3-hexyne adsorbed on α-cristobalite SiO2(101) with 2.4 OSiMe3 and 2.4 OH per nm² (coverage 0.61 per nm², reacted: C7H13 (with CH3 from the surface, on Si)) was studied in rev-vdW-DF2//r2SCAN+rVV10 (remark: not checked against measurements; one of several forms of this termination; other products may be lower), where its reactive adsorption energy relative to the gas-phase molecule (negative = exothermic) equals -1.51 eV.
acetone adsorbed on Si(100)-(2×1), with one OH and one H on each dimer, and every OH on the same side of the row (coverage 0.85 per nm², reacted: C3H7O (with H from the surface, on Si)) was studied in rev-vdW-DF2//r2SCAN+rVV10 (remark: not checked against measurements; other products may be lower), where its reactive adsorption energy relative to the gas-phase molecule (negative = exothermic) equals -1.57 eV.
dicobalt hexacarbonyl tert-butylacetylene adsorbed on Ir(111), with a quarter layer of O in fcc hollows (2×2) (coverage 0.98 per nm², reacted: split into Co2C10H10O4 (on Ir), CO (on Ir and O) and CO2 (with O from the surface, unbound), 3 Co-C bonds opened and 1 Co-C bond formed) was studied in rev-vdW-DF2 (remark: not checked against measurements; other products may be lower), where its reactive adsorption energy relative to the gas-phase molecule (negative = exothermic) equals -4.56 eV.
WF₆/θ-TaN(0001), bare Ta termination (coverage 1.12 per nm², reacted: split into WF4 (on Ta) and 2 × F (on Ta), 2 W-F bonds opened) was studied in rev-vdW-DF2 (remark: the same calculation in r2SCAN+rVV10 missed its lab check; the surface is metastable, as it has a lower form; other products may be lower), where its reactive adsorption energy relative to the gas-phase molecule (negative = exothermic) equals -5.87 eV.